Computed values

the aqueous cleavage of the Si-O bond of SiF3-OSi(OSiH3)3 (a cluster model of SiO2) by F⁻ (3 further explicit waters, etchant at 1 mol/L, associative path) was studied in ωB97M-V/C-PCM//B3LYP-D4 (remark: this method missed its lab check), where its Gibbs free energy of association of the separated reactants into the reactant complex at 25 °C equals 26.6 kJ/mol, its Gibbs free energy of the first intermediate (adduct) relative to the separated reactants at 25 °C equals -39.9 kJ/mol, its ΔG(separated reactants → transition state 2) for forming the Si–O bond at 25 °C equals -22.2 kJ/mol, its Gibbs free energy of the second intermediate (adduct) relative to the separated reactants at 25 °C equals -42.9 kJ/mol, its relative free energy of TS3 (3 H transfers, 25 °C, isolated reactants = 0) equals 0.3 kJ/mol and its Gibbs energy ΔG at 25 °C of the third intermediate (an adduct) referenced to infinitely separated reactants equals -19.3 kJ/mol.
the aqueous cleavage of the Hf-O bond of Hf(OH)3-OTi(OH)3 (a cluster model of doped or mixed HfO2) by HCl (3 further explicit waters, etchant at 1 mol/L, its parts already together, a path on which the metal first binds the new group) was studied in ωB97M-V/SMD//B3LYP-D4 (remark: this method missed its lab check; includes the metal's uptake of water; the metal may hold too few waters; forms with a further bridge, which can be much lower, were left out), where its Gibbs free energy of association of the separated reactants into the reactant complex at 25 °C equals -91.6 kJ/mol, its first transition-state free energy referenced to the reactants at infinite separation (hafnium–chlorine bond formation, 25 °C) equals -55.7 kJ/mol, its Gibbs free energy of the first intermediate (bond intact, new non-water ligand on the metal) relative to the separated reactants at 25 °C equals -89.8 kJ/mol, its relative Gibbs energy of TS2 (hydrogen transfer, 25 °C, separated reactants as zero) equals -42.8 kJ/mol, its free energy of intermediate 2, with the bond unbroken and a new non-aqua ligand on the metal centre, relative to the isolated reactants at 25 °C equals -63.0 kJ/mol and its ΔG‡ for Hf-O bond cleavage via TS3 measured from the separated reactants at 25 °C equals -11.6 kJ/mol.
Within LC-ωPBE-D3(BJ)/SMD//B3LYP-D4, the aqueous cleavage of the Ge-Ge bond of GeH2(OH)-GeH3 (a cluster model of germanium) by F⁻ (3 further explicit waters, etchant at 1 mol/L, associative path) (remark: this method missed its lab check) is found to have a Gibbs free energy of association of the separated reactants into the reactant complex at 25 °C of 32.2 kJ/mol, a Gibbs free energy of the first intermediate (adduct) relative to the separated reactants at 25 °C of 55.2 kJ/mol, a ΔG(TS2, Ge–Ge cleavage) vs. separated reactants at 25 °C of 136.3 kJ/mol, a relative Gibbs energy ΔG of INT2 (bond cleaved, incoming group bound to the central atom, 25 °C, separated reactants as zero) of 130.7 kJ/mol, a G<sub>rel</sub> of intermediate 3 (bond cleaved, new substituent on the central atom, 25 °C, zero at isolated reactants) of 135.4 kJ/mol and a free energy of the H-transfer transition state TS4 relative to the isolated reactants at 25 °C of 141.2 kJ/mol.
the aqueous cleavage of the Y-O bond of Y(OH)F(H2O)-OY(OH)2(H2O) (a cluster model of Y2O3) by OH⁻ (3 further explicit waters, etchant at 1 mol/L, hydrolysis) was studied in LC-ωPBE-D3(BJ)/SMD//B3LYP-D4 (remark: this method missed its lab check; includes the metal's uptake of water; the metal may hold too few waters; forms with a further bridge, which can be much lower, were left out), where its Gibbs free energy of association of the separated reactants into the reactant complex at 25 °C equals -74.9 kJ/mol, its activation free energy ΔG‡ for breaking the Y-O bond at 25 °C (referenced to infinitely separated reactants) equals -36.9 kJ/mol and its Gibbs free energy of the product complex relative to the separated reactants at 25 °C equals -41.0 kJ/mol.
the aqueous cleavage of the Ga-O bond of Ga(OH)F(H2O)-OGa(OH)2(H2O) (a cluster model of Ga2O3) by HF (3 further explicit waters, etchant at 1 mol/L, a path on which the metal first binds the new group) was studied in ωB97M-V/SMD//B3LYP-D4 (remark: this method missed its lab check; includes the metal's uptake of water; the metal may hold too few waters; forms with a further bridge, which can be much lower, were left out), where its Gibbs free energy of association of the separated reactants into the reactant complex at 25 °C equals 4.8 kJ/mol, its G<sub>rel</sub> of the 1st TS (Ga–F formation with 2-fold H transfer, 25 °C, separated reactants as reference) equals 15.8 kJ/mol, its ΔG(INT) relative to isolated reactants (bond unbroken, new metal-bound group other than H₂O, T = 25 °C) equals -43.2 kJ/mol, its ΔG of TS2 vs. separated reactants (Ga–O cleavage, 25 °C) equals -1.8 kJ/mol and its Gibbs free energy of the product complex relative to the separated reactants at 25 °C equals -14.4 kJ/mol.
Within r2SCAN-D4/SMD//B3LYP-D4, the scission by aqueous OH⁻ of the Ge–N bond in a Ge(OH)<sub>3</sub>-NH<sub>2</sub> cluster modeling the oxidized surface of germanium nitride (3 additional explicit water molecules, 1 M etchant, associative mechanism) (remark: this method missed its lab check) is found to have a Gibbs free energy of association of the separated reactants into the reactant complex at 25 °C of -10.0 kJ/mol, a free energy of TS1 (Ge–O formation with H transfer) relative to the isolated reactants at 25 °C of 17.6 kJ/mol, a Gibbs free energy of the first intermediate (adduct) relative to the separated reactants at 25 °C of -12.3 kJ/mol, a relative Gibbs energy of TS2 (hydrogen transfer, 25 °C, separated reactants as zero) of -1.4 kJ/mol, a Gibbs free energy of the second intermediate (adduct) relative to the separated reactants at 25 °C of -15.8 kJ/mol and a G<sub>rel</sub> of the 3rd TS (H transfer, T = 25 °C, zero at separated reactants) of -17.3 kJ/mol.
the aqueous cleavage of the Si-O bond of Si(OH)3-OAl(OH)3⁻ (a cluster model of a silicate of Al) by H3PO4 (3 additional explicit water molecules, 1 M etchant, associative mechanism) was studied in ωB97M-V/SMD//B3LYP-D4 (remark: this method missed its lab check; includes the metal's uptake of water; the metal may hold too few waters; forms with a further bridge, which can be much lower, were left out), where its Gibbs free energy of association of the separated reactants into the reactant complex at 25 °C equals -18.3 kJ/mol, its first transition-state free energy referenced to the reactants at infinite separation (silicon–oxygen bond formation, 25 °C) equals 50.6 kJ/mol, its Gibbs free energy of the first intermediate (adduct) relative to the separated reactants at 25 °C equals 38.2 kJ/mol, its relative Gibbs energy of TS2 (hydrogen transfer, 25 °C, separated reactants as zero) equals 48.4 kJ/mol, its Gibbs free energy of the second intermediate (adduct) relative to the separated reactants at 25 °C equals 41.6 kJ/mol and its ΔG‡ for Si-O bond cleavage via TS3 measured from the separated reactants at 25 °C equals 53.3 kJ/mol.
Within ωB97M-V/C-PCM//B3LYP-D4, aqueous Si-Si hydrolysis in SiGe modeled as the SiH<sub>2</sub>(OH)-Si(SiH<sub>3</sub>)<sub>2</sub>GeH<sub>3</sub> cluster (3 additional explicit water molecules, pure water, direct pathway without an adduct) (remark: this method missed its lab check) is found to have a Gibbs free energy of association of the separated reactants into the reactant complex at 25 °C of 22.6 kJ/mol, a G<sub>rel</sub> of TS1 (Si-O formation, Si-Si scission, H transfer, T = 25 °C, isolated reactants as zero) of 83.0 kJ/mol, a ΔG of the intermediate vs. separated reactants (bond broken, new group bound to the center, 25 °C) of 66.0 kJ/mol, a relative Gibbs energy of TS2 (hydrogen transfer, 25 °C, separated reactants as zero) of 61.5 kJ/mol and a Gibbs free energy of the product complex relative to the separated reactants at 25 °C of -70.1 kJ/mol.
Within LC-ωPBE-D3(BJ)/SMD//B3LYP-D4, the aqueous cleavage of the Si-O bond of Si(CH3)(OH)2-OSiH3 (a cluster model of a low-k organosilicate) by HF with acetic acid (3 additional explicit water molecules, 1 M preassociated etchant, associative pathway) (remark: this method missed its lab check) is found to have a Gibbs free energy of association of the separated reactants into the reactant complex at 25 °C of 15.5 kJ/mol, a first transition-state free energy referenced to the reactants at infinite separation (silicon–fluorine bond formation, 25 °C) of 61.4 kJ/mol, a Gibbs free energy of the first intermediate (adduct) relative to the separated reactants at 25 °C of 53.1 kJ/mol, a Gibbs free energy of the second intermediate (adduct) relative to the separated reactants at 25 °C of 33.4 kJ/mol, a free energy of TS3 with respect to the isolated reactants at 25 °C for Si–O bond cleavage with 2 hydrogen transfers of 53.2 kJ/mol and a Gibbs free energy of the product complex relative to the separated reactants at 25 °C of 11.2 kJ/mol.
Within ωB97M-V/SMD//B3LYP-D4, the aqueous oxidation of the Ge-H bond of GeF3-H by peracetic acid (3 further explicit waters, etchant at 1 mol/L, multistep oxidation) (remark: this method missed its lab check) is found to have a Gibbs free energy of association of the separated reactants into the reactant complex at 25 °C of 33.2 kJ/mol, a Gibbs free energy of the first intermediate (adduct) relative to the separated reactants at 25 °C of 11.5 kJ/mol, a ΔG(separated reactants → transition state 2) for forming the Ge–O bond at 25 °C of 31.1 kJ/mol, a Gibbs free energy of the second intermediate (adduct) relative to the separated reactants at 25 °C of 19.0 kJ/mol and a Gibbs free energy of the product complex relative to the separated reactants at 25 °C of -389.6 kJ/mol.
Within r2SCAN-D4/SMD//B3LYP-D4, the aqueous cleavage of the Si-N bond of Si(OH)3-N(SiH3)2 (a cluster model of silicon nitride) by HF with HCl (3 further explicit waters, etchant at 1 mol/L, its parts already together, associative path) (remark: this method missed its lab check) is found to have a Gibbs free energy of association of the separated reactants into the reactant complex at 25 °C of 12.8 kJ/mol, a free energy of TS1 (Si–F formation with H transfer) relative to the isolated reactants at 25 °C of 53.5 kJ/mol, a Gibbs free energy of the intermediate (adduct) relative to the separated reactants at 25 °C of 2.0 kJ/mol, a ΔG of TS2 vs. separated reactants (Si–N cleavage, 25 °C) of 3.5 kJ/mol and a Gibbs free energy of the product complex relative to the separated reactants at 25 °C of -42.5 kJ/mol.
the oxidative attack of H<sub>2</sub>O<sub>2</sub> on the Si–Si bond of SiF<sub>3</sub>–SiH<sub>3</sub> (a cluster representing silicon) in water (microsolvated by 3 additional H2O, c(etchant) = 1 mol/L, oxidation in multiple steps) was studied in LC-ωPBE-D3(BJ)/SMD//B3LYP-D4 (remark: this method missed its lab check), where its Gibbs free energy of association of the separated reactants into the reactant complex at 25 °C equals 30.1 kJ/mol, its first transition-state free energy referenced to the reactants at infinite separation (silicon–oxygen bond formation, 25 °C) equals 36.3 kJ/mol, its Gibbs free energy of the first intermediate (adduct) relative to the separated reactants at 25 °C equals 33.8 kJ/mol, its Gibbs free energy of the second intermediate (adduct) relative to the separated reactants at 25 °C equals 30.1 kJ/mol, its Gibbs energy of the third transition state relative to the separated reactants (Si-O forms, Si-Si breaks, O-O breaks and H transfer, 25 °C) equals 80.8 kJ/mol and its Gibbs free energy of the product complex relative to the separated reactants at 25 °C equals -515.2 kJ/mol.